Computed values

A (110)-oriented surface of ordered Ba₀.₅Sr₀.₅Al (Cmcm) (8.8 Å thick layer) was studied in PBEsol, where its electron work function equals 2.76 eV.
Within PBEsol, the (110) surface of TiRuRhZn (F-43m) (8.5 Å film) is found to have an electron work function of 4.64 eV.
A (10-10)-oriented surface of Sc4 Si1 Zn3 (R-3m) (4.0 Å thick layer) was studied in PBEsol, where its electron work function equals 3.52 eV.
A (110)-oriented surface of Al1 Ir1 Li1 Ta1 (F-43m) (19.4 Å thick layer) was studied in PBEsol, where its electron work function equals 3.82 eV.
Within HSE06, the (100) surface of MoCr4 (I4/m) (9.7 Å film) is found to have an electron work function of 4.32 eV.
Within PBEsol, a slab model of the (10-10) surface of Cu1 Se2 (around 10 angstroms thick, outermost selenium swapped out for sulfur) is found to have an electron work function of 5.22 eV.
A (010)-oriented surface of Al4 Cu2 Ti3 (C2/m) (4.2 Å thick layer) was studied in HSE06, where its electron work function equals 4.52 eV.
Within r2SCAN, a (101)-oriented surface of Ga10 La2 Ni1 (I4/mmm) (4.2 Å thick layer) is found to have an electron work function of 4.00 eV.
The (100) surface of MnAuAg (I4mm) (5.0 Å film) was studied in PBEsol, where its electron work function equals 4.16 eV.
A (110)-oriented surface of Ru4 Sc3 V1 (P4/mmm) (4.4 Å thick layer) was studied in HSE06, where its electron work function equals 3.19 eV.
The (101) surface of CaIr2Zn4 (I4/mmm) (12.3 Å film) was studied in HSE06, where its electron work function equals 4.75 eV.
A (11-20)-oriented surface of Cu3 Ni1 Si2 Sr2 (P3m1) (6.1 Å thick layer) was studied in HSE06, where its electron work function equals 3.32 eV.